Li8Pb3 (C2/m), (110) surface, 4.0 Å film / DFT-HSE06 / work function Φ 3.00 eV
TaVN (P3m1), (11-20) surface, 6.0 Å film / optPBE-vdW / work function Φ 3.94 eV
ZrTaAg (P4/nmm), (100) surface, 8.5 Å film / TASK / work function Φ 3.05 eV
HfTiSi (Pnma, #62), (010) facet, 5.5 Å thick film / r2SCAN+SOC / work function Φ 3.55 eV
Ni5Al (P-62m), (10-10) surface, 11.2 Å film / DFT-r2SCAN / work function Φ 4.32 eV
FePd5Cu6 (Immm), (001) surface, 5.7 Å film / WC / work function Φ 4.83 eV
NbPt2 (I4/mmm, #139), (110) facet, 9.6 Å thick film / DFT-PBEsol / work function Φ 4.92 eV
Hf4CN3 (P4/mmm, #123), (110) facet, 11.3 Å thick film / HSE12s / work function Φ 2.16 eV
MgAgCuIn (F-43m, #216), (110) facet, 6.9 Å thick film / DFT-HSE06 (remark: doubtful: the cells may differ in a second way, such as a distortion that only some of them made, so their differences needn't come from the stated change) / work function Φ 4.32 eV
Ti3AuAl2 (Cmmm, #65), (100) facet, 5.8 Å thick film / DFT-r2SCAN / work function Φ 4.01 eV
gadolinium monosilicide, slab cut parallel to the (010) plane, thickness of about 8 Å, with substitution of the outermost Gd by Ti / DFT-PBEsol / work function Φ 4.50 eV
TiIn (Pmma, #51), (001) facet, 10.2 Å thick film / r2SCAN+SOC / work function Φ 4.77 eV
Sr2Ni3 (Immm, #71), (100) facet, 4.2 Å thick film / DFT-HSE06 / work function Φ 2.69 eV
TaNbN2 (Imm2, #44), (100) facet, 5.8 Å thick film / DFT-PBEsol / work function Φ 4.89 eV
HfNb2Se6, antimony dopant on a niobium site in a sheet, 1 out of 6 / DFT-PBEsol / work function Φ 5.25 eV
Cu5Sb (C2/m), (010) surface, 3.7 Å film / DFT (LDA) / work function Φ 4.45 eV